When EuLuN2 (P4/nmm) is calculated with r2SCAN meta-GGA, the magnetic moment is 1.50 Bohr magnetons per atom.
When LaSCl (P21/c) is calculated with DFT (PBE), the magnetic moment is 0.00 Bohr magnetons per atom.
We ran r2SCAN meta-GGA on Sr2CuO2Br2 (I4/mmm) and found that its magnetic moment is 0.00 Bohr magnetons per atom.
When KMnCrCl6 (P312) is calculated with DFT (PBE), the magnetic moment is 0.22 Bohr magnetons per atom.
When TlO (P4mm) is calculated with rev-vdW-DF2, the magnetic moment is 0.00 Bohr magnetons per atom.
We ran r2SCAN meta-GGA on CaBeF4 (P21/c) and found that its magnetic moment is 0.00 Bohr magnetons per atom.
We ran r2SCAN meta-GGA on CsAg2F7 (Cmce) and found that its magnetic moment is 0.00 Bohr magnetons per atom.
We ran r²SCAN+rVV10 on EuTeS3 (R3c) (remark: the magnetic order is undecided) and found that its magnetic moment is 1.40 Bohr magnetons per atom.
We ran r2SCAN meta-GGA on Ta4Zn3 (P6/mmm) and found that its magnetic moment is 0.00 Bohr magnetons per atom.
We ran r2SCAN meta-GGA on FeAu(CO3)2 (P-1) and found that its magnetic moment is 0.00 Bohr magnetons per atom.
We ran r2SCAN meta-GGA on Gd2CuO4 (P21/c) and found that its magnetic moment is 0.00 Bohr magnetons per atom.
We ran r2SCAN meta-GGA on K2PdI4 (P4/mmm) and found that its magnetic moment is 0.00 Bohr magnetons per atom.